First-principles data

[DFT (PBE)] −1% strained surface with H-Si(NH)-O-Si(O)-OCH3 dimers: destabilization energy from strain and crowding = 1.65 eV per dimer, E_ion = 3.91 eV
[VASP (PBE)] C-terminated 3C-SiC(111) surface with 2/3 ML H and 1/3 ML OLi at a strain of −1%: E_grafting = 0.361 eV per site, E_vac − E_CBM = 2.81 eV
[our DFT code (PBE)] TiN on eight Al–N bilayers on GaN at a strain of −2.4%, with In incorporated in channel plane 3 (remark: planes in order from the GaN): sheet carrier density n_s = 18.3 10¹²/cm², ⟨Φ_B⟩ = 1.94 eV, buckling height of the least buckled nitride plane = 0.61 Å, depth of the 2DEG = 5.99 Å, energy spacing of the quantised sub-bands = 1.16 eV
[DFT (r2SCAN)] Si: the Si(001) surface with 1 F added and 3 Si removed, structure fa6202: ΔE vs. initial structure = -0.05 eV
[VASP (PBEsol)] AlN containing 10^15.5 Be atoms/cm³, grown at 1050 °C and anion richness 0 (0 = anion-poor, 1 = anion-rich): Fermi level E_F at T = 300 K = 0.906 eV, log10 concentration at the solubility limit (at./cm³) = 16.79, supersaturation expressed as a chemical potential difference = -0.509 eV
[DFT (r2SCAN)] WReGa in P4/nmm, no. 129, (0 0 1) surface plane: dissociative adsorption barrier of gas-phase H2 (r2SCAN) = 0.22 eV, E_TS(H2 dissociation, r²SCAN) = 0.22 eV, r²SCAN co-adsorption energy of adjacent H2 fragments = -1.02 eV
[DFT (r2SCAN)] Li4CaCdO4 in P-3m1, no. 164: mean atomic volume = 10.2 Å³/atom
[DFT (r2SCAN)] RaPdZn in P6_3/mmc, no. 194, (10-10) surface plane: work function Φ = 3.25 eV
[r2SCAN+rVV10] brannerite-type zinc metavanadate in C2/m, no. 12, (1 1 1) surface plane: surface formation energy = 0.89 J/m²
[DFT (r2SCAN)] Ti2WB6 in C2/m, interstitial H: binding energy of a single interstitial H atom = -2.01 eV, relaxation volume Ω_rel of an interstitial hydrogen atom = 2.2 Å³, net cell magnetic moment change ΔM for one added H atom = 0.00 μB
[DFT (r2SCAN)] Ti5Ga2C4 in R-3m, no. 166: computed band gap E_g = 0.00 eV
[r2SCAN+rVV10] mercury in Fm-3m, no. 225, (1 1 1) surface plane: surface formation energy = 0.44 J/m²
[our DFT code (r2SCAN)] SnS, doped with 10^16 cm⁻³ N, grown at 500 °C with anion share 0 (remark: in holes, at the solubility limit): base-10 logarithm of the doping limit per cm³ = 19.34
[our DFT code (r2SCAN)] Ge, doped with 10^19.85 cm⁻³ Ga and 10^20.7 cm⁻³ Sn, grown at 900 °C (remark: an upper limit): decimal logarithm of the compensation charge density in cm⁻³ = 12
[r2SCAN+rVV10] orthorhombic GeS in Pnma: ρ_calc = 4.12 g/cm3, energy above the lowest-energy combination of other phases = 20 meV atom⁻¹, E_coh = 3.85 eV per atom [experiment: density = 4.24 g/cm³ (orthorhombic, single crystal, calculated from X-ray cell), cohesive energy = 715 kJ/mol (heats of formation)]
[r2SCAN+rVV10] K2ZrO3 in Cmcm: computed direct gap E_g^dir = 4.23 eV